First-principles data

DFT-PBEsol gives WPO5 in Pnma a longest W bond length in the first coordination shell of 2.009 Å.
DFT-PBEsol predicts that WMoSi4 (tungsten molybdenum silicide) in C2/m (+2% biaxial strain in the (001) plane) has a longest W bond length in the first coordination shell of 2.663 Å and a lattice strain Δd/d_0 of the (001) planes of -0.893 %.
DFT-PBE predicts that Nb2WMo in Pmm2 (at 4 GPa) has a longest W bond length in the first coordination shell of 2.807 Å and a relative volume change of -1.711 %.
DFT-PBEsol predicts that intermetallic WMo in Cmme (at 3 GPa) has a longest W bond length in the first coordination shell of 2.728 Å and a relative volume change of -0.961 %.
DFT-PBEsol gives MoW2S9 (molybdenum tungsten sulfide) in Cmmm a longest W bond length in the first coordination shell of 2.334 Å.
DFT-PBEsol predicts that ZrTaWSi6 (zirconium tantalum tungsten silicide) in P2 (-1.5% uniaxial strain along [010]) has a longest W bond length in the first coordination shell of 2.837 Å and a mean lateral strain ε_lat of 0.286 %.
DFT-PBEsol gives TaWC2 in C2/m (-2.25% biaxial strain in the (001) plane) a longest W bond length in the first coordination shell of 2.301 Å and a lattice strain Δd/d_0 of the (001) planes of 1.871 %.
rev-vdW-DF2 gives Cl2O2W in Pmc21 (-2% uniaxial strain along [100]) a longest W bond length in the first coordination shell of 1.797 Å and a mean lateral strain ε_lat of 0.063 %.
DFT-PBE predicts that intermetallic NbVW2 in P2/m (+2.4% uniaxial strain along [010]) has a longest W bond length in the first coordination shell of 3.197 Å and a mean lateral strain ε_lat of -0.830 %.
DFT (r2SCAN) predicts that HfWO5 (hafnium tungsten oxide) in Pmn21 (at 4 GPa) has a longest W bond length in the first coordination shell of 2.127 Å and a relative volume change of -2.145 %.
DFT (r2SCAN) gives intermetallic TiTaW6 in Pmmm (-0.8% biaxial strain in the (001) plane) a longest W bond length in the first coordination shell of 2.773 Å and a lattice strain Δd/d_0 of the (001) planes of 0.775 %.
DFT-PBE gives WTiV2O8 (tungsten titanium vanadium oxide) in P2/m (-3% uniaxial strain along [001]) a longest W bond length in the first coordination shell of 2.015 Å and a mean lateral strain ε_lat of 1.076 %.
DFT (r2SCAN) predicts that Nb2W2Mo in Cm (-1.5% biaxial strain in the (001) plane) has a longest W bond length in the first coordination shell of 2.838 Å and a lattice strain Δd/d_0 of the (001) planes of 1.966 %.
DFT (r2SCAN) predicts that WMoN2 (tungsten molybdenum nitride) in Pmm2 (-0.75% uniaxial strain along [010]) has a longest W bond length in the first coordination shell of 2.188 Å and a mean lateral strain ε_lat of 0.235 %.
DFT-PBEsol predicts that intermetallic TiW in P21/m (+0.5% biaxial strain in the (001) plane) has a longest W bond length in the first coordination shell of 3.248 Å and a lattice strain Δd/d_0 of the (001) planes of -0.578 %.
DFT-PBEsol gives Ge3MoSi3W2 in Cm (+0.75% uniaxial strain along [001]) a longest W bond length in the first coordination shell of 2.729 Å and a mean lateral strain ε_lat of -0.110 %.
DFT-PBEsol gives GeSi9W5 in Imm2 (-2.4% uniaxial strain along [010]) a longest W bond length in the first coordination shell of 2.685 Å and a mean lateral strain ε_lat of 0.521 %.
DFT-PBEsol gives WS3 in Imma (+2% biaxial strain in the (010) plane) a longest W bond length in the first coordination shell of 2.385 Å and a lattice strain Δd/d_0 of the (010) planes of -1.050 %.
DFT (r2SCAN) predicts that intermetallic WMo3 in P2/m (-2.4% uniaxial strain along [001]) has a longest W bond length in the first coordination shell of 2.759 Å and a mean lateral strain ε_lat of 0.732 %.
DFT (LDA) predicts that beta-P2W (-2.4% uniaxial strain along [100]) has a longest W bond length in the first coordination shell of 2.465 Å and a mean lateral strain ε_lat of 0.584 %.
DFT-PBEsol predicts that GeSiW in Cm (-1.6% uniaxial strain along [001]) has a longest W bond length in the first coordination shell of 2.697 Å and a mean lateral strain ε_lat of 0.315 %.
DFT-PBEsol predicts that CN3V2W2 in Pmm2 (-1% biaxial strain in the (001) plane) has a longest W bond length in the first coordination shell of 2.160 Å and a lattice strain Δd/d_0 of the (001) planes of 0.581 %.
DFT-PBEsol gives Bi2WO6 in Aea2 (-1.6% uniaxial strain along [001]) a longest W bond length in the first coordination shell of 1.870 Å and a mean lateral strain ε_lat of 0.292 %.
DFT (r2SCAN) predicts that ZnCd2WN4 in Pc (+0.75% biaxial strain in the (001) plane) has a longest W bond length in the first coordination shell of 1.892 Å and a lattice strain Δd/d_0 of the (001) planes of -0.783 %.